Zn3In2Te6 (R3) by r²SCAN → heat of formation -0.51 eV/atom
MnVO4 (C2/c) by r2SCANh → heat of formation -2.35 eV/atom
MgV2O5 (Cmcm) by r2SCAN+U → heat of formation -2.63 eV/atom
In2GeTe (I-42d) by HSE06+D3 → heat of formation -0.15 eV/atom
Sc3InS6 (I41/amd) by r2SCAN+rVV10 → heat of formation -1.84 eV/atom
BaCr3(P2O7)2 (P21/c) by r2SCAN+U → heat of formation -2.53 eV/atom
ErCoC (P42/mmc) by GGA-PBEsol → heat of formation -0.38 eV/atom
BaCa2Ge4 (Immm) by r²SCAN → heat of formation -0.67 eV/atom
HfS2Br2 (C2/m) by r2SCAN+D4 → heat of formation -1.33 eV/atom
CaPdIn4 (Cmcm) by r2SCAN+rVV10 → heat of formation -0.53 eV/atom
In2(CN2)3 (R-3c) by HSE → heat of formation 0.07 eV/atom
CeAuIn (P-62m) by r²SCAN → heat of formation -0.80 eV/atom
La2SbO (P4/nmm) by r²SCAN → heat of formation -2.33 eV/atom
Fe4CoAl5 (P4/mmm), ISPIN = 1 by r²SCAN → heat of formation -0.17 eV/atom
Mg4Zr3 (I4/mmm) by r²SCAN → heat of formation -0.01 eV/atom
Ag2ZnSiS4 (I-42m) by r²SCAN → heat of formation -0.58 eV/atom